First-principles data

| compound | functional | remark | Ehrlich-Schwoebel barrier by a hop (descent saddle less terrace saddle) [eV] | barrier for descending the step by exchange, from its upper edge [eV] | Ehrlich-Schwoebel barrier by exchange (descent saddle less terrace saddle) [eV] |
|---|---|---|---|---|---|
| single Ir adatom at an Al-substituted B-type step of Ir(111), with every second edge atom replaced by Al | PBEsol | the same calculation in r2SCAN+rVV10 missed its lab check on barriers; the adatom is metastable, as it's lower once it enters or rearranges the surface; the added element's arrangement is assumed | 0.047 | 0.155 | -0.649 |